Calculated properties

compound, symmetry, case, method, result
GaPtZr, No. 194, -, DFT-r2SCAN, mean density of states in a window of roughly ±0.2 eV centred on E_F 0.568 states/eV per atom
W2Pt2TiHf, No. 44, -, DFT-PBEsol, mean density of states in a window of roughly ±0.2 eV centred on E_F 1.047 states/eV per atom
Si2CGe, No. 42, -0.8% uniaxial strain parallel to [001], SCAN+rVV10, mean density of states in a window of roughly ±0.2 eV centred on E_F 0.032 states/eV per atom; total energy per atom referenced to zero strain 0.582 meV/atom; uniaxial stress σ (positive in tension) -1.425 GPa
Cu2MgBa, No. 160, -, DFT-PBEsol, mean density of states in a window of roughly ±0.2 eV centred on E_F 0.545 states/eV per atom; mean carrier speed at the Fermi energy 4.711 10⁵ m/s; Hill shear modulus 15.23 GPa; modulus of elasticity (Hill average) 40.00 GPa; second-order elastic constant C11 74.37 GPa; second-order elastic constant C12 32.07 GPa
InCu3Pd2, No. 189, -, DFT (LDA), mean density of states in a window of roughly ±0.2 eV centred on E_F 0.361 states/eV per atom
PbGe3, No. 166, -, DFT-HSE06, mean density of states in a window of roughly ±0.2 eV centred on E_F 0.069 states/eV per atom
SnGe4C, No. 119, -, DFT-r2SCAN, mean density of states in a window of roughly ±0.2 eV centred on E_F 0.170 states/eV per atom
Al4NPAs2, No. 111, (001)-plane biaxial strain: -1%, DFT (LDA), mean density of states in a window of roughly ±0.2 eV centred on E_F 0.041 states/eV per atom